First-principles data

Crystal; Space group; Theory; Result
Pd7Pt2Ga2; Imm2; r2SCAN meta-GGA; "interband part of Im ε(ω) at a photon energy of 0.5 eV 100; interband part of Im ε(ω) at a photon energy of 0.75 eV 76; interband part of Im ε(ω) at a photon energy of 1 eV 57; interband part of Im ε(ω) at a photon energy of 1.25 eV 41; interband part of Im ε(ω) at a photon energy of 1.5 eV 33; interband part of Im ε(ω) at a photon energy of 2 eV 22"
TiMo15; Cmmm; r2SCAN meta-GGA; "interband part of Im ε(ω) at a photon energy of 3 eV 24; interband part of Im ε(ω) at a photon energy of 5 eV 19"
Nb10Ga6C; P-31m; r2SCAN meta-GGA; "interband part of Im ε(ω) at a photon energy of 3 eV 16; interband part of Im ε(ω) at a photon energy of 5 eV 10"
YRh3C; Pm-3m; r2SCAN meta-GGA; "interband part of Im ε(ω) at a photon energy of 3 eV 16; interband part of Im ε(ω) at a photon energy of 5 eV 12"
Sc3Al4; Immm; r2SCAN meta-GGA; "interband part of Im ε(ω) at a photon energy of 0.5 eV 40; interband part of Im ε(ω) at a photon energy of 0.75 eV 46; interband part of Im ε(ω) at a photon energy of 1 eV 28; interband part of Im ε(ω) at a photon energy of 1.25 eV 23; interband part of Im ε(ω) at a photon energy of 1.5 eV 20; interband part of Im ε(ω) at a photon energy of 2 eV 19"
YPd2Zn10; Fmmm; r2SCAN meta-GGA; "interband part of Im ε(ω) at a photon energy of 3 eV 12; interband part of Im ε(ω) at a photon energy of 5 eV 5.9"
AgTe5; Cm; r2SCAN+rVV10; "interband part of Im ε(ω) at a photon energy of 0.5 eV 28; interband part of Im ε(ω) at a photon energy of 0.75 eV 15; interband part of Im ε(ω) at a photon energy of 1 eV 7.0; interband part of Im ε(ω) at a photon energy of 1.25 eV 7.5; interband part of Im ε(ω) at a photon energy of 1.5 eV 11; interband part of Im ε(ω) at a photon energy of 2 eV 20"
ScTi3Co4; P4/mmm; r2SCAN meta-GGA; "interband part of Im ε(ω) at a photon energy of 0.5 eV 22; interband part of Im ε(ω) at a photon energy of 0.75 eV 10; interband part of Im ε(ω) at a photon energy of 1 eV 8.4; interband part of Im ε(ω) at a photon energy of 1.25 eV 11; interband part of Im ε(ω) at a photon energy of 1.5 eV 16; interband part of Im ε(ω) at a photon energy of 2 eV 20"
LaCuSiN; P4/nmm; r2SCAN meta-GGA; "interband part of Im ε(ω) at a photon energy of 0.5 eV 11; interband part of Im ε(ω) at a photon energy of 0.75 eV 13; interband part of Im ε(ω) at a photon energy of 1 eV 8.2; interband part of Im ε(ω) at a photon energy of 1.25 eV 5.2; interband part of Im ε(ω) at a photon energy of 1.5 eV 5.3; interband part of Im ε(ω) at a photon energy of 2 eV 8.2"
Zr2Ir2Au; P4/mbm; r2SCAN meta-GGA; "interband part of Im ε(ω) at a photon energy of 3 eV 16; interband part of Im ε(ω) at a photon energy of 5 eV 13"
ScRhAl; Imma; r2SCAN meta-GGA; "interband part of Im ε(ω) at a photon energy of 0.5 eV 84; interband part of Im ε(ω) at a photon energy of 0.75 eV 37; interband part of Im ε(ω) at a photon energy of 1 eV 34; interband part of Im ε(ω) at a photon energy of 1.25 eV 24; interband part of Im ε(ω) at a photon energy of 1.5 eV 16; interband part of Im ε(ω) at a photon energy of 2 eV 16"
Ta4Sn; C2/m; r2SCAN meta-GGA; "interband part of Im ε(ω) at a photon energy of 3 eV 18; interband part of Im ε(ω) at a photon energy of 5 eV 16"
ZrNi2; Cmcm; r2SCAN meta-GGA; "interband part of Im ε(ω) at a photon energy of 3 eV 14; interband part of Im ε(ω) at a photon energy of 5 eV 9.0"
ZrV4W; F-43m; r2SCAN meta-GGA; "interband part of Im ε(ω) at a photon energy of 3 eV 17; interband part of Im ε(ω) at a photon energy of 5 eV 14"
MgPdIn2; Cmcm; r2SCAN meta-GGA; "interband part of Im ε(ω) at a photon energy of 0.5 eV 50; interband part of Im ε(ω) at a photon energy of 0.75 eV 39; interband part of Im ε(ω) at a photon energy of 1 eV 28; interband part of Im ε(ω) at a photon energy of 1.25 eV 28; interband part of Im ε(ω) at a photon energy of 1.5 eV 26; interband part of Im ε(ω) at a photon energy of 2 eV 27"
Ni5As; Cmmm; r2SCAN meta-GGA; "interband part of Im ε(ω) at a photon energy of 3 eV 9.9; interband part of Im ε(ω) at a photon energy of 5 eV 7.9"
NiRhZn4; C2/m; r2SCAN meta-GGA; "interband part of Im ε(ω) at a photon energy of 0.5 eV 58; interband part of Im ε(ω) at a photon energy of 0.75 eV 34; interband part of Im ε(ω) at a photon energy of 1 eV 24; interband part of Im ε(ω) at a photon energy of 1.25 eV 19; interband part of Im ε(ω) at a photon energy of 1.5 eV 15; interband part of Im ε(ω) at a photon energy of 2 eV 14"
TaW2Mo; Pmmm; r2SCAN meta-GGA; "interband part of Im ε(ω) at a photon energy of 0.5 eV 36; interband part of Im ε(ω) at a photon energy of 0.75 eV 30; interband part of Im ε(ω) at a photon energy of 1 eV 31; interband part of Im ε(ω) at a photon energy of 1.25 eV 33; interband part of Im ε(ω) at a photon energy of 1.5 eV 32; interband part of Im ε(ω) at a photon energy of 2 eV 22"
Mn6AlGe; P4/mmm; r2SCAN meta-GGA; "interband part of Im ε(ω) at a photon energy of 0.5 eV 51; interband part of Im ε(ω) at a photon energy of 0.75 eV 44; interband part of Im ε(ω) at a photon energy of 1 eV 31; interband part of Im ε(ω) at a photon energy of 1.25 eV 31; interband part of Im ε(ω) at a photon energy of 1.5 eV 27; interband part of Im ε(ω) at a photon energy of 2 eV 19"
BaNiSn2; R-3m; r2SCAN meta-GGA; "interband part of Im ε(ω) at a photon energy of 3 eV 11; interband part of Im ε(ω) at a photon energy of 5 eV 9.1"
Y4MgAl3; P4/mmm; r2SCAN meta-GGA; "interband part of Im ε(ω) at a photon energy of 0.5 eV 5.0; interband part of Im ε(ω) at a photon energy of 0.75 eV 7.0; interband part of Im ε(ω) at a photon energy of 1 eV 13; interband part of Im ε(ω) at a photon energy of 1.25 eV 28; interband part of Im ε(ω) at a photon energy of 1.5 eV 35; interband part of Im ε(ω) at a photon energy of 2 eV 29"
Mn2FeAl3; P4/mmm; r2SCAN meta-GGA; "interband part of Im ε(ω) at a photon energy of 0.5 eV 49; interband part of Im ε(ω) at a photon energy of 0.75 eV 44; interband part of Im ε(ω) at a photon energy of 1 eV 41; interband part of Im ε(ω) at a photon energy of 1.25 eV 28; interband part of Im ε(ω) at a photon energy of 1.5 eV 25; interband part of Im ε(ω) at a photon energy of 2 eV 21"
BaPt4Ge12; Im-3; r2SCAN meta-GGA; "interband part of Im ε(ω) at a photon energy of 3 eV 19; interband part of Im ε(ω) at a photon energy of 5 eV 7.7"
Th4Sb3N4; Amm2; r2SCAN meta-GGA; "interband part of Im ε(ω) at a photon energy of 0.5 eV 36; interband part of Im ε(ω) at a photon energy of 0.75 eV 15; interband part of Im ε(ω) at a photon energy of 1 eV 3.7; interband part of Im ε(ω) at a photon energy of 1.25 eV 1.9; interband part of Im ε(ω) at a photon energy of 1.5 eV 2.4; interband part of Im ε(ω) at a photon energy of 2 eV 13"
UAs; Pm-3m; r2SCAN meta-GGA; "interband part of Im ε(ω) at a photon energy of 3 eV 12; interband part of Im ε(ω) at a photon energy of 5 eV 13"
ScCoRuGe; F-43m; r2SCAN meta-GGA; "interband part of Im ε(ω) at a photon energy of 0.5 eV 24; interband part of Im ε(ω) at a photon energy of 0.75 eV 18; interband part of Im ε(ω) at a photon energy of 1 eV 29; interband part of Im ε(ω) at a photon energy of 1.25 eV 30; interband part of Im ε(ω) at a photon energy of 1.5 eV 30; interband part of Im ε(ω) at a photon energy of 2 eV 19"
ScMgAl2; Cmcm; r2SCAN meta-GGA; "interband part of Im ε(ω) at a photon energy of 0.5 eV 46; interband part of Im ε(ω) at a photon energy of 0.75 eV 32; interband part of Im ε(ω) at a photon energy of 1 eV 38; interband part of Im ε(ω) at a photon energy of 1.25 eV 27; interband part of Im ε(ω) at a photon energy of 1.5 eV 25; interband part of Im ε(ω) at a photon energy of 2 eV 26"
LaPt2GaAl; I-4m2; r2SCAN meta-GGA; "interband part of Im ε(ω) at a photon energy of 0.5 eV 63; interband part of Im ε(ω) at a photon energy of 0.75 eV 36; interband part of Im ε(ω) at a photon energy of 1 eV 24; interband part of Im ε(ω) at a photon energy of 1.25 eV 22; interband part of Im ε(ω) at a photon energy of 1.5 eV 22; interband part of Im ε(ω) at a photon energy of 2 eV 9.3"
ScTiRh6; P4/mmm; r2SCAN meta-GGA; "interband part of Im ε(ω) at a photon energy of 0.5 eV 49; interband part of Im ε(ω) at a photon energy of 0.75 eV 43; interband part of Im ε(ω) at a photon energy of 1 eV 69; interband part of Im ε(ω) at a photon energy of 1.25 eV 65; interband part of Im ε(ω) at a photon energy of 1.5 eV 45; interband part of Im ε(ω) at a photon energy of 2 eV 30"
Ba2FeCmO6; Fm-3m; r2SCAN+U; "interband part of Im ε(ω) at a photon energy of 0.5 eV 15; interband part of Im ε(ω) at a photon energy of 0.75 eV 5.8; interband part of Im ε(ω) at a photon energy of 1 eV 3.4; interband part of Im ε(ω) at a photon energy of 1.25 eV 11; interband part of Im ε(ω) at a photon energy of 1.5 eV 8.0; interband part of Im ε(ω) at a photon energy of 2 eV 2.5"
Nb4Ru7Ge6; Im-3m; r2SCAN meta-GGA; "interband part of Im ε(ω) at a photon energy of 3 eV 27; interband part of Im ε(ω) at a photon energy of 5 eV 11"
SrAg2Al2; I4/mmm; r2SCAN meta-GGA; "interband part of Im ε(ω) at a photon energy of 0.5 eV 40; interband part of Im ε(ω) at a photon energy of 0.75 eV 42; interband part of Im ε(ω) at a photon energy of 1 eV 27; interband part of Im ε(ω) at a photon energy of 1.25 eV 24; interband part of Im ε(ω) at a photon energy of 1.5 eV 19; interband part of Im ε(ω) at a photon energy of 2 eV 12"